Compound & Symmetry & Functional & Remark & Result \\
\hline
wurtsalt ZnZrN₂ & P3m1, #156 & PBEsol on HSE06 bands + spin-orbit coupling & - & direction-averaged hole drift mobility at 300 K 109.2 cm² V⁻¹ s⁻¹; hole mobility perpendicular to the c axis at 300 K 136.9 cm² V⁻¹ s⁻¹; out-of-plane (c-axis) hole mobility at 300 K 53.80 cm² V⁻¹ s⁻¹ \\
monoclinic Sc₄TiVPd₆ & C2/m, #12 & r2SCAN & doubtful: the cell and its end members may not have kept one structure & mixing energy relative to Sc₂TiPd₃ and Sc₂VPd₃ in the Cmmm structure -12.28 meV atom⁻¹ \\
In3IrAu2 & P4/mmm & r2SCAN+D3(BJ)-ATM & - & volume 18.7 Å^3/atom \\
monoclinic ordered Cd₀.₅Hg₀.₅C₂N₂SeS & C2, #5 & DSH & - & calculated band gap 4.86 eV \\